Simulation summary

When the initial uptake of HfCl4 after the inhibitor trimethoxy(phenyl)silane (100 Pa; a full layer wherever it stays) on uncovered W(110) vs. NH2/NH-terminated amorphous Si3N4 (4.3 and 4.3 per nm² respectively) (precursor at 10 Pa) is calculated with transition-state theory on rev-vdW-DF2//r2SCAN+rVV10 (no better than guessing on published processes) (remark: this method missed its lab check on sticking probabilities; first steps on ideal surfaces, not a film's selectivity; one patch of a glass that a learned potential made; the slab has a lower form; this approach missed its lab check on selectivity; uptake on Si3N4 may be too high; uptake on W(110) may be too high), the log10 uptake rate on W(110) minus log10 uptake rate on Si3N4 at 150 °C is 0.0 and the log10 uptake rate on W(110) minus log10 uptake rate on Si3N4 at 250 °C is 0.0.